First-principles data

According to DD-PBE0 on HSE06 geometries, a defect pair of an aluminum atom occupying a hafnium lattice site and a sulfur atom occupying an oxygen lattice site in m-hafnium(IV) oxide (charge 0, spin 1/2, on the O site with 3 Hf at a mean 2.08 Å, about C1 symmetry, nucleus: Hf with 7 O at 2.04 to 2.27 Å, 3.53 Å from the atom with the most spin) (remark: this charge is never the stable one; the isotropic part lacks core polarization) has an isotropic hyperfine coupling constant of ¹⁷⁷Hf of -8.71 MHz and an axial part (A∥ − A_iso)/2 of the ¹⁷⁷Hf hyperfine tensor of 0.43 MHz.